DFT results

## La2SeF2Cl2 (R-3m, #166), +1.2% uniaxial deformation along [1-100]
HSE06+D3(BJ) results
softest optical mode frequency at q = 0 (negative if unstable): 58.78 cm^-1

## Al6PAs2Sb3 (P3m1, #156), ε_biax = +1.5% in the (0001) plane
PBEsol results
softest optical mode frequency at q = 0 (negative if unstable): 34.03 cm^-1
isotropic average of the lattice thermal conductivity tensor at 300 K: 18.67 W m⁻¹ K⁻¹
phonon thermal conductivity perpendicular to the c-axis at 300 K: 22.68 W m⁻¹ K⁻¹
isotopically pure lattice thermal conductivity κ_pure at 300 K, averaged over x, y and z: 18.85 W m⁻¹ K⁻¹

## InGaAl2N4 (I-4, #82), +3% (001) biaxial strain, out-of-plane dimension fixed
PBEsol results
softest optical mode frequency at q = 0 (negative if unstable): 174.3 cm^-1

## TaNbW2C2 (Pm, #6)
PBEsol results
softest optical mode frequency at q = 0 (negative if unstable): 132.5 cm^-1
λep: 0.337
electronic mean free path at T = 300 K: 9.496 nm

## FePb (P6/mmm)
PBEsol results
softest optical mode frequency at q = 0 (negative if unstable): 55.12 cm^-1

## TiSnPtS6 (R3, #146), under 6 GPa pressure
rVV10 results
softest optical mode frequency at q = 0 (negative if unstable): -72.74 cm^-1

## Cd2ZnSeTe2 (I-4m2, #119)
Stillinger-Weber (force field) results
softest optical mode frequency at q = 0 (negative if unstable): 64.08 cm^-1

## Ti4IrCu (P4/mmm)
HSE06 results
softest optical mode frequency at q = 0 (negative if unstable): 104.6 cm^-1

## Li4NI (P4/nmm, #129)
PET-MAD-S 1.6+D3(BJ) (machine-learned potential) results
softest optical mode frequency at q = 0 (negative if unstable): -249.7 cm^-1

## SrAl2S4 (I422, #97), ε_biax = -1.6% in the (110) plane
r2SCAN results
softest optical mode frequency at q = 0 (negative if unstable): 62.78 cm^-1
average high-frequency dielectric constant: 4.277
long-wavelength refractive index n∞ averaged over polarisation directions: 2.068

## MnFe2Zn4 (R-3m, #166)
PBEsol results
softest optical mode frequency at q = 0 (negative if unstable): 93.43 cm^-1

## A7 Sb, +1% (11-20) biaxial strain, out-of-plane dimension fixed
LDA results
softest optical mode frequency at q = 0 (negative if unstable): 102.4 cm^-1

## Ga2AlBAs4 (R3m, #160)
r2SCAN results
softest optical mode frequency at q = 0 (negative if unstable): 56.19 cm^-1

## HgSO4 (Pmn21)
PBEsol results
softest optical mode frequency at q = 0 (negative if unstable): 38.49 cm^-1

## CdGaAsSe (R3m, #160), fixed CdGaAsS cell
MACE-MPA-0 (machine-learned potential) results
softest optical mode frequency at q = 0 (negative if unstable): 42.85 cm^-1

## Bi2SnTe (I-42d, #122)
PBEsol results
softest optical mode frequency at q = 0 (negative if unstable): -38.81 cm^-1